DFT results

- β-Si3N4 (P63/m): r²SCAN lattice constant a 7.604 Å, lattice constant c 2.905 Å, density 3.202 g/cm³, mean distance to the nearest neighbour 1.731 Å, shortest distance from Si to its first shell of neighbours 1.729 Å, longest distance from Si to its first shell of neighbours 1.736 Å [experiment: a = 7.603, c = 2.909 Å (β), density = 3170 kg/m³ (β)]
- MoPt2Si3 (Pmc21), -0.75% uniaxial strain along [001]: GGA-PBE calculated band gap 0.00 eV